Computed values

crystal & space group & system & functional & remark & result \\
\hline
C$_{4}$N$_{5}$S$_{3}$ & #2 & external pressure of 1.5 GPa & DFT (LDA) & - & electronic DOS in a window of about ±0.4 eV centered on the Fermi energy 0.169 states/eV per atom \\
La$_{2}$Pt$_{4}$InPb$_{3}$ & #115 & - & DFT (PBEsol) & - & enthalpy of formation -0.57 eV/atom \\
Ti$_{3}$TaNb$_{2}$GeSi$_{2}$ & #44 & - & hybrid DFT (HSE06) & - & theoretical electronic band gap 0.00 eV \\
Mn6Ga2Al & C2/m & - & DFT (PBEsol) & doubtful & magnetic moment 0.25 Bohr magnetons per atom \\
PdCo$_{3}$Ni$_{3}$ & #160 & - & SevenNet-0 (machine-learned potential) & - & elastic constant C$_{44}$ 50.61 GPa; isotropic Poisson ratio (VRH) 0.370; polycrystalline longitudinal sound velocity 5.673 km/s; transverse elastic wave velocity in the polycrystal 2.578 km/s; θ$_{D}$ from the mean sound velocity 380.4 K \\
NiIn$_{4}$Ag & #123 & biaxial ε$_{∥}$ = +1.5%, (001) plane & r2SCAN-L & - & electronic DOS in a window of about ±0.2 eV centered on the Fermi energy 0.415 states/eV per atom \\
TiHg & #129 & - & RPA@PBEsol & doubtful: it includes the strain energy of another functional's geometry & enthalpy of formation -0.07 eV/atom \\
InRuO$_{3}$ & #62 & - & SevenNet-0 (machine-learned potential) & - & K$_{0}$ 156 GPa \\
MgCdZnS$_{3}$ & #186 & - & SCAN+rVV10 & - & conduction-band effective mass 0.20 m_e \\
HgCd$_{6}$S$_{7}$ & #160 & - & DFT (r2SCAN) & - & m$_{h}$* (harmonic average over directions) 0.387 m_e \\
LaAlSe$_{2}$ & #8 & external pressure of 3 GPa & SCAN+rVV10 & - & photon energy at which the absorption coefficient reaches 10 μm⁻¹ 1.375 eV; reflectance R at λ = 589 nm 43.75 %; real refractive index (589 nm) 4.070; 589 nm extinction coefficient 1.799; real refractive index (193 nm) 2.015; 193 nm extinction coefficient 2.204 \\
HfMnCoPt & Pmmm & - & BLYP & - & magnetic moment 0.96 Bohr magnetons per atom \\